Bi4La3Pt3 (No. 220), r2SCAN structure by LAK (remark: without dispersion, so weakly bound layers or chains may lie too far apart) -> ballistic-limit conductance per cross-sectional area, current crossing the (001) plane 0.193 ×10¹⁵ S/m², ballistic-limit conductance per cross-sectional area, current crossing the (110) plane 0.182 ×10¹⁵ S/m², ballistic-limit conductance per cross-sectional area, current crossing the (111) plane 0.184 ×10¹⁵ S/m²
SbSnTi (No. 70), r2SCAN structure, axes a < b < c by LAK -> ballistic-limit conductance per cross-sectional area, current crossing the (111) plane 0.374 ×10¹⁵ S/m²
Ag2Si2Sr (No. 139) by DFT (PBEsol) (remark: not checked against measurements) -> ballistic-limit conductance per cross-sectional area, current crossing the (001) plane 0.547 ×10¹⁵ S/m², ballistic-limit conductance per cross-sectional area, current crossing the (100) plane 0.465 ×10¹⁵ S/m², ballistic-limit conductance per cross-sectional area, current crossing the (110) plane 0.464 ×10¹⁵ S/m², ballistic-limit conductance per cross-sectional area, current crossing the (101) plane 0.480 ×10¹⁵ S/m², ballistic-limit conductance per cross-sectional area, current crossing the (111) plane 0.468 ×10¹⁵ S/m², orientation-averaged ballistic conductance per unit area 0.496 ×10¹⁵ S/m²
AlGe3Y2 (No. 62), r2SCAN structure, axes b < a < c by DFT (PBEsol) -> ballistic-limit conductance per cross-sectional area, current crossing the (111) plane 0.282 ×10¹⁵ S/m²
tetragonal dimolybdenum boride, r2SCAN structure by LAK (remark: the lattice has imaginary phonons at 295 K in one or more functionals) -> ballistic-limit conductance per cross-sectional area, current crossing the (001) plane 0.994 ×10¹⁵ S/m², ballistic-limit conductance per cross-sectional area, current crossing the (100) plane 0.847 ×10¹⁵ S/m², ballistic-limit conductance per cross-sectional area, current crossing the (110) plane 0.892 ×10¹⁵ S/m², ballistic-limit conductance per cross-sectional area, current crossing the (101) plane 0.948 ×10¹⁵ S/m², ballistic-limit conductance per cross-sectional area, current crossing the (111) plane 0.945 ×10¹⁵ S/m²
NiSc2 (No. 227), r2SCAN structure by LAK -> ballistic-limit conductance per cross-sectional area, current crossing the (001) plane 0.247 ×10¹⁵ S/m², ballistic-limit conductance per cross-sectional area, current crossing the (110) plane 0.258 ×10¹⁵ S/m², ballistic-limit conductance per cross-sectional area, current crossing the (111) plane 0.257 ×10¹⁵ S/m²
CrB-type niobium monoboride (No. 63) by LAK (remark: not checked against measurements) -> ballistic-limit conductance per cross-sectional area, current crossing the (001) plane 0.570 ×10¹⁵ S/m², ballistic-limit conductance per cross-sectional area, current crossing the (100) plane 0.446 ×10¹⁵ S/m², ballistic-limit conductance per cross-sectional area, current crossing the (010) plane 0.556 ×10¹⁵ S/m², ballistic-limit conductance per cross-sectional area, current crossing the (110) plane 0.460 ×10¹⁵ S/m², ballistic-limit conductance per cross-sectional area, current crossing the (101) plane 0.498 ×10¹⁵ S/m², ballistic-limit conductance per cross-sectional area, current crossing the (011) plane 0.570 ×10¹⁵ S/m²
Pd5Sr (No. 191) by LAK (remark: not checked against measurements) -> ballistic-limit conductance per cross-sectional area, current crossing the (0001) plane 0.805 ×10¹⁵ S/m², ballistic-limit conductance per cross-sectional area, current crossing the (10-10) plane 0.553 ×10¹⁵ S/m², ballistic-limit conductance per cross-sectional area, current crossing the (11-20) plane 0.562 ×10¹⁵ S/m², ballistic-limit conductance per cross-sectional area, current crossing the (10-11) plane 0.780 ×10¹⁵ S/m², orientation-averaged ballistic conductance per unit area 0.701 ×10¹⁵ S/m²
YMoC2 (Pnma), r2SCAN structure, axes b < a < c by HSE06 hybrid DFT -> ballistic-limit conductance per cross-sectional area, current crossing the (001) plane 0.333 ×10¹⁵ S/m², ballistic-limit conductance per cross-sectional area, current crossing the (100) plane 0.275 ×10¹⁵ S/m², ballistic-limit conductance per cross-sectional area, current crossing the (010) plane 0.392 ×10¹⁵ S/m², ballistic-limit conductance per cross-sectional area, current crossing the (110) plane 0.371 ×10¹⁵ S/m², ballistic-limit conductance per cross-sectional area, current crossing the (101) plane 0.301 ×10¹⁵ S/m², ballistic-limit conductance per cross-sectional area, current crossing the (011) plane 0.384 ×10¹⁵ S/m²
Ga2LuPd (No. 63), r2SCAN structure, axes a < c < b by r2SCAN meta-GGA -> ballistic-limit conductance per cross-sectional area, current crossing the (001) plane 0.471 ×10¹⁵ S/m², ballistic-limit conductance per cross-sectional area, current crossing the (100) plane 0.536 ×10¹⁵ S/m², ballistic-limit conductance per cross-sectional area, current crossing the (010) plane 0.441 ×10¹⁵ S/m², ballistic-limit conductance per cross-sectional area, current crossing the (110) plane 0.520 ×10¹⁵ S/m², ballistic-limit conductance per cross-sectional area, current crossing the (101) plane 0.525 ×10¹⁵ S/m², ballistic-limit conductance per cross-sectional area, current crossing the (011) plane 0.485 ×10¹⁵ S/m²
Ba3Ge5 (No. 63), r2SCAN structure, axes b < a < c by HSE06 hybrid DFT -> ballistic-limit conductance per cross-sectional area, current crossing the (001) plane 0.213 ×10¹⁵ S/m², ballistic-limit conductance per cross-sectional area, current crossing the (100) plane 0.184 ×10¹⁵ S/m², ballistic-limit conductance per cross-sectional area, current crossing the (010) plane 0.184 ×10¹⁵ S/m², ballistic-limit conductance per cross-sectional area, current crossing the (110) plane 0.200 ×10¹⁵ S/m², ballistic-limit conductance per cross-sectional area, current crossing the (101) plane 0.210 ×10¹⁵ S/m², ballistic-limit conductance per cross-sectional area, current crossing the (011) plane 0.210 ×10¹⁵ S/m²
La4As3 (I-43d), r2SCAN structure by DFT (PBEsol) (remark: without dispersion, so weakly bound layers or chains may lie too far apart) -> ballistic-limit conductance per cross-sectional area, current crossing the (001) plane 0.326 ×10¹⁵ S/m², ballistic-limit conductance per cross-sectional area, current crossing the (110) plane 0.319 ×10¹⁵ S/m², ballistic-limit conductance per cross-sectional area, current crossing the (111) plane 0.321 ×10¹⁵ S/m²
AuCuSn (No. 139) by HSE06 hybrid DFT (remark: not checked against measurements) -> ballistic-limit conductance per cross-sectional area, current crossing the (001) plane 0.528 ×10¹⁵ S/m², ballistic-limit conductance per cross-sectional area, current crossing the (100) plane 0.771 ×10¹⁵ S/m², ballistic-limit conductance per cross-sectional area, current crossing the (110) plane 0.745 ×10¹⁵ S/m², ballistic-limit conductance per cross-sectional area, current crossing the (101) plane 0.771 ×10¹⁵ S/m², ballistic-limit conductance per cross-sectional area, current crossing the (111) plane 0.747 ×10¹⁵ S/m², orientation-averaged ballistic conductance per unit area 0.702 ×10¹⁵ S/m²
AgLuPb (No. 189), r2SCAN structure by LAK -> ballistic-limit conductance per cross-sectional area, current crossing the (0001) plane 0.111 ×10¹⁵ S/m², ballistic-limit conductance per cross-sectional area, current crossing the (10-10) plane 0.0653 ×10¹⁵ S/m², ballistic-limit conductance per cross-sectional area, current crossing the (11-20) plane 0.0651 ×10¹⁵ S/m², ballistic-limit conductance per cross-sectional area, current crossing the (10-11) plane 0.103 ×10¹⁵ S/m²
δ-Ga (R-3m), r2SCAN structure by r2SCAN meta-GGA -> ballistic-limit conductance per cross-sectional area, current crossing the (0001) plane 0.727 ×10¹⁵ S/m², ballistic-limit conductance per cross-sectional area, current crossing the (10-10) plane 0.672 ×10¹⁵ S/m², ballistic-limit conductance per cross-sectional area, current crossing the (11-20) plane 0.667 ×10¹⁵ S/m², ballistic-limit conductance per cross-sectional area, current crossing the (10-11) plane 0.665 ×10¹⁵ S/m²
Pt2CuIn (P4/mmm), r2SCAN structure by LAK -> ballistic-limit conductance per cross-sectional area, current crossing the (001) plane 0.584 ×10¹⁵ S/m², ballistic-limit conductance per cross-sectional area, current crossing the (100) plane 0.444 ×10¹⁵ S/m², ballistic-limit conductance per cross-sectional area, current crossing the (110) plane 0.451 ×10¹⁵ S/m², ballistic-limit conductance per cross-sectional area, current crossing the (101) plane 0.543 ×10¹⁵ S/m², ballistic-limit conductance per cross-sectional area, current crossing the (111) plane 0.520 ×10¹⁵ S/m²